Calculated properties

Formula & Space group & System & Theory & Remark & Result \\
\hline
hexagonal Ru (ruthenium metal) & P6$_3$/mmc & suspended (10$\bar{1}$0)-oriented film, 3.05 nm in thickness,, 26-atomic-layer slab, Ru-terminated on both sides with an unrelaxed first interlayer spacing of 0.78 Å & PBEsol on rescaled r2SCAN geometries & functionals differ widely on its moments & density of states at the Fermi level 0.901 states/(eV atom) \\
neutral Sr atom interacting with a neutral Xe atom in vacuum & - & most stable electronic state found, plus sign indicates excess positive charge on the Xe side & scalar-relativistic r2SCAN & - & dipole moment (0.8 Å apart) -1.35 D; dipole moment (0.9 Å apart) -1.23 D; dipole moment (1 Å apart) -1.20 D; dipole moment (1.1 Å apart) -1.04 D; dipole moment (1.2 Å apart) 0.76 D; dipole moment (1.3 Å apart) 1.07 D \\